Task: estimate the r2SCAN+rVV10 result for U₈TiSb₈Te₇ (I4mm).
Answer: formation energy -0.72 eV per atom

Task: estimate the DFT-r2SCAN result for SmCu4Be (P-6m2).
Answer: formation energy -0.14 eV per atom

Q: What does DFT-r2SCAN give for Sm₃AgN (Pm-3m)?
A: The formation energy is -0.74 eV per atom.

Task: estimate the r2SCAN+rVV10 result for CuB2C8N8 (C2/m).
Answer: formation energy 0.32 eV per atom

Q: What does r2SCAN+D4 give for LiAgCl4 (C2/c)?
A: The formation energy is -1.00 eV per atom.

Q: What does DFT-PBEsol give for Sc₂CBi (P6₃/mmc)?
A: The formation energy is -0.73 eV per atom.

Task: estimate the DFT (LDA) result for Hf₃ZrN (Cm).
Answer: formation energy -0.86 eV per atom

Task: estimate the r2SCAN+rVV10 result for Ga₂Te₂S (Imm2).
Answer: formation energy -0.50 eV per atom

Task: estimate the r2SCAN+rVV10 result for La₃PtSi₃ (Imm2).
Answer: formation energy -0.97 eV per atom

Task: estimate the DFT-r2SCAN result for Ti₂TaMo₂ (R-3m).
Answer: formation energy -0.14 eV per atom

Q: What does r2SCAN+rVV10 give for Ga2ZrCl6 (P21/c)?
A: The formation energy is -1.57 eV per atom.

Q: What does DFT-HSE06 give for CsTmSiS4 (P212121)?
A: The formation energy is -1.58 eV per atom.

Q: What does r2SCAN+rVV10 give for NdCuS₂ (P2₁/c)?
A: The formation energy is -1.64 eV per atom.

Q: What does revTPSS give for Zr₂TaCo₂ (I4/mmm)?
A: The formation energy is -0.17 eV per atom.

Task: estimate the DFT-r2SCAN result for CaHfPt (P4/nmm).
Answer: formation energy -0.84 eV per atom

Q: What does DFT-r2SCAN give for scheelite-type CaZnF₄?
A: The formation energy is -3.40 eV per atom.